Compound; Symmetry; Case; Theory; Isomer shift against a source in SmPd3 (Gd) [mm/s]; Quadrupole coupling (Gd) [mm/s]; Field gradient Vzz (Gd) [×10²¹ V/m²]; Field gradient's asymmetry (Gd)
Ba3GdScS6; R-3c; 155Gd Mössbauer spectrum; r2SCAN+rVV10; 0.51; -8.41; -19.1; 0.00
NaGdTeS; R3m, rhombohedral; 155Gd nuclear gamma resonance (NGR) spectrum; r2SCAN+rVV10; 0.53; 1.40; 3.17; 0.01